Within r²SCAN+rVV10//rev-vdW-DF2, the CH3CH(CH3)OH* → CH3C(CH3)OH* + H* step on an Ru(0001) slab with 3.1 Me-amd per nm² already adsorbed (1.59 nm² cell, Me-amd: N,N'-dimethylacetamidinate) (remark: the same calculation in rev-vdW-DF2 missed its lab check on clean surfaces' barriers; the barrier may be too high, as the path starts above the reactants' lowest state) is found to have an activation barrier from the adsorbed reactant of 1.35 eV and an energy of the transition state relative to the gas-phase reactant of 0.89 eV.
the reaction AlI3* → AlI2* + I* on Al-terminated Al3Ti(110) precovered with 8.6 Br per nm² (1.4 nm² cell) was studied in r²SCAN+rVV10//rev-vdW-DF2 (remark: the same calculation in rev-vdW-DF2 missed its lab check on clean surfaces' barriers; the surface itself rearranges; the layer rearranges into a lower form than its reference; an adsorbed state may be short-lived; it may split as it lands; the layer has a lower arrangement that the search missed; counts from the reactant's rearranged layer; the top may be too high, as its layer is in a higher form than the reactant's; may include a further rebuilding of the surface), where its activation barrier from the adsorbed reactant equals 1.52 eV.
Within rev-vdW-DF2, Al–N(CH3)2 bond cleavage in Al(N(CH3)2)(Cp)*, giving Al(Cp)* and N(CH3)2*, on Al-terminated Ni2Al3(10-11) (remark: this method missed its lab check) is found to have an activation barrier from the adsorbed reactant of 0.75 eV.
the dissociation of adsorbed HCOOH into adsorbed COOH and H on (CH3)3CN-precovered Mo(110) (1.7 (CH3)3CN per nm²) (lateral cell area: 1.75 nm²) was studied in r²SCAN+rVV10//rev-vdW-DF2 (remark: the same calculation in rev-vdW-DF2 missed its lab check on clean surfaces' barriers), where its activation barrier from the adsorbed reactant equals 0.34 eV and its reverse activation barrier from the separately adsorbed products equals 0.94 eV.
Within optB88-vdW//rev-vdW-DF2, MoO2Br2* scission to MoO2Br* + Br* on Si-terminated Mo3Si (110) precovered by 7.4 Br nm⁻² (lateral cell area: 1.35 nm²) (remark: the same calculation in rev-vdW-DF2 missed its lab check on clean surfaces' barriers; only an estimate, as no saddle converged) is found to have an activation barrier from the adsorbed reactant of 1.68 eV and an energy of the transition state relative to the gas-phase reactant of 1.18 eV.
the H-transfer step from adsorbed CHOH to the Ir(100) surface, CHOH* → COH* + H* was studied in rev-vdW-DF2 (remark: this method missed its lab check), where its activation barrier from the adsorbed reactant equals 0.53 eV.
Within r²SCAN+rVV10//rev-vdW-DF2, the reaction AlH3(N(CH3)3)* → AlH2(N(CH3)3)* + H* on Al/Ni-terminated NiAl(110) precovered with 2.4 dmap per nm² (1.64 nm² cell, dmap: 1-dimethylamino-2-propoxide) (remark: the same calculation in rev-vdW-DF2 missed its lab check on clean surfaces' barriers; the layer has a lower arrangement that the search missed) is found to have an activation barrier from the adsorbed reactant of 0.11 eV.
Within r²SCAN+rVV10//rev-vdW-DF2, SiBr3Cl* scission to SiBr3* + Cl* on Si-terminated ZrSi2 (021) (axis convention c < a < b) (remark: the same calculation in rev-vdW-DF2 missed its lab check; DFT didn't follow the whole path) is found to have an activation barrier from the adsorbed reactant of 0.28 eV and an energy of the transition state relative to the gas-phase reactant of -0.21 eV.
the reaction Rh(acac)(cod)* → Rh(cyclo[CCH2CH2CHCHCH2CH2CH])(acac)* + H* on Rh(211) precovered with 7.3 CO per nm² (1.78 nm² cell, acac: acetylacetonate, cod: 1,5-cyclooctadiene) was studied in rev-vdW-DF2 (remark: this method missed its lab check on clean surfaces' barriers), where its activation barrier from the adsorbed reactant equals 0.79 eV, its energy of the transition state relative to the gas-phase reactant equals -1.25 eV and its energy of the transition state less that on the clean surface, both relative to the gas equals 2.00 eV.
the reaction AlH3(N(CH3)3)* → AlH3* + N(CH3)3* on Al-terminated RuAl(100) precovered with 2.5 Me-amd per nm² (1.61 nm² cell, Me-amd: N,N'-dimethylacetamidinate) was studied in rev-vdW-DF2 (remark: this method missed its lab check on clean surfaces' barriers; only an estimate, as no saddle converged), where its activation barrier from the adsorbed reactant equals 0.45 eV.
Within rev-vdW-DF2, CHCCC_ad → CCCC_ad + H_ad on the (010) facet of ScSi terminated by both Sc and Si (axis lengths c < a < b) (remark: this method missed its lab check) is found to have an activation barrier from the adsorbed reactant of 1.19 eV.
Within RPBE//rev-vdW-DF2, the reaction Hf(MeCp)(NH2)* → Hf(MeCp)* + NH2* on Hf/N-terminated HfN(100) is found to have an activation barrier from the adsorbed reactant of 1.24 eV.
Within RPBE//rev-vdW-DF2, the H-transfer step from adsorbed CH3CH(CH3)OH to the Pt(111) surface, CH3CH(CH3)OH* → CH3C(CH3)OH* + H* (remark: further bonds break past the saddle; the reactant is unbound in this method, so this means little) is found to have an activation barrier from the adsorbed reactant of 0.55 eV.
Within rev-vdW-DF2, the dissociation of adsorbed SiH3Cl into adsorbed SiH3 and Cl on I-covered, Si-terminated tetragonal MoSi2(112) (5.6 I nm⁻²) (lateral cell area: 1.24 nm²) (remark: this method missed its lab check on clean surfaces' barriers; the surface itself rearranges; the barrier may be too high, as the path starts above the reactants' lowest state; the layer rearranges into a higher form than its reference, and a lower one may exist; the search may have missed a lower arrangement of the layer) is found to have an activation barrier from the adsorbed reactant of 1.46 eV and a reverse activation barrier from the separately adsorbed products of 1.33 eV.
the reaction Pt(CH3)2(CO)2* → Pt(CH3)(CO)2* + CH3* on Si-terminated PtSi(011) (axes b < a < c) precovered with 3.8 CH3 per nm² (lateral cell area: 1.58 nm²) was studied in r²SCAN+rVV10//rev-vdW-DF2 (remark: the same calculation in rev-vdW-DF2 missed its lab check on clean surfaces' barriers), where its activation barrier from the adsorbed reactant equals 0.30 eV, its energy of the transition state relative to the gas-phase reactant equals -1.24 eV and its energy of the transition state less that on the clean surface, both relative to the gas equals 0.14 eV.
Within rev-vdW-DF2, the reaction Cu(P(CH3)3)(Cp)* → Cu(cyclo[CCHCHCHCH])(P(CH3)3)* + H* on Al-terminated θ-CuAl2(001) precovered with 6.0 C2H5 per nm² (lateral cell area: 1.83 nm²) (remark: this method missed its lab check on clean surfaces' barriers; the surface itself rearranges; it may split as it lands; the barrier may be too high, as the path starts above the reactants' lowest state; the layer rearranges into a higher form than its reference, and a lower one may exist; the search may have missed a lower arrangement of the layer) is found to have an activation barrier from the adsorbed reactant of 2.99 eV.
Within optB88-vdW//rev-vdW-DF2, the reaction SiH3Cl* → SiH2Cl* + H* on Si-terminated C54-TiSi2(111) precovered with 3.9 (Cp) per nm² (1.82 nm² cell) (remark: the same calculation in rev-vdW-DF2 missed its lab check on clean surfaces' barriers; the layer has a lower arrangement that the search missed; the barrier may be too high, as the path starts above the reactants' lowest state; the path may rise further; only an estimate, as no saddle converged) is found to have an activation barrier from the adsorbed reactant of 1.07 eV and an energy of the transition state relative to the gas-phase reactant of 0.56 eV.
Within optB88-vdW//rev-vdW-DF2, the reaction Ni(dmap)2* → Ni(dmap)* + dmap* on Ni/Si-terminated NiSi(111) precovered with 5.2 Cl per nm² (1.54 nm² cell, dmap: 1-dimethylamino-2-propoxide) (remark: the same calculation in rev-vdW-DF2 missed its lab check on clean surfaces' barriers; the layer rearranges into a higher form than its reference, and a lower one may exist; the search may have missed a lower arrangement of the layer; a lower path may have been missed) is found to have an activation barrier from the adsorbed reactant of 0.35 eV and an energy of the transition state relative to the gas-phase reactant of -2.62 eV.
the reaction Si2H6* → SiH3SiH2* + H* on Si-terminated TaSi2(10-12) precovered with 7.9 Br per nm² (1.53 nm² cell) was studied in r²SCAN+rVV10//rev-vdW-DF2 (remark: the same calculation in rev-vdW-DF2 missed its lab check on clean surfaces' barriers; the surface itself rearranges; it may split as it lands; the layer has a lower arrangement that the search missed; the saddle has no imaginary mode on a rigid slab; the layer rearranges into a higher form than its reference, and a lower one may exist; may include a further rebuilding of the surface; DFT didn't follow the whole path), where its activation barrier from the adsorbed reactant equals 1.01 eV.
the reaction Sc(acac)3* → Sc(acac)2* + acac* on Al/Sc-terminated Al3Sc(111) precovered with 10.3 Sc per nm² (2.03 nm² cell, acac: acetylacetonate) was studied in RPBE//rev-vdW-DF2 (remark: the surface itself rearranges; it may split as it lands; the saddle has no imaginary mode on a rigid slab), where its activation barrier from the adsorbed reactant equals 0.64 eV.
the reaction AlH3(N(CH3)3)* → AlH2(N(CH3)3)* + H* on Al-terminated Al3Ta(110) precovered with 7.2 Br per nm² (lateral cell area: 1.4 nm²) was studied in RPBE//rev-vdW-DF2 (remark: the surface itself rearranges; the layer has a lower arrangement that the search missed; may include a further rebuilding of the surface; the reactant is unbound in this method, so this means little), where its activation barrier from the adsorbed reactant equals 1.05 eV.
the reaction Ti(CH3NCH2)(N(CH3)2)2(Cp)* → Ti(N(CH3)2)2(Cp)* + CH3NCH2* on Si-terminated TiSi(210) (axes b < c < a) was studied in rev-vdW-DF2 (remark: this method missed its lab check; the barrier may be too low, as DFT didn't follow the whole path), where its activation barrier from the adsorbed reactant equals 0.17 eV.
Within r²SCAN+rVV10//rev-vdW-DF2, splitting of chemisorbed SiF2I into adsorbed SiFI and a fluorine adatom on Si-terminated Mo5Si3(110) (remark: the same calculation in rev-vdW-DF2 missed its lab check) is found to have an activation barrier from the adsorbed reactant of 0.61 eV.
Within r²SCAN+rVV10//rev-vdW-DF2, bond scission in Ta(CH3O)5(NH)* to give Ta(CH3O)5* and NH* on the N-terminated ε-TaN(10-11) slab (remark: the same calculation in rev-vdW-DF2 missed its lab check; a much lower path may exist) is found to have an activation barrier from the adsorbed reactant of 1.89 eV.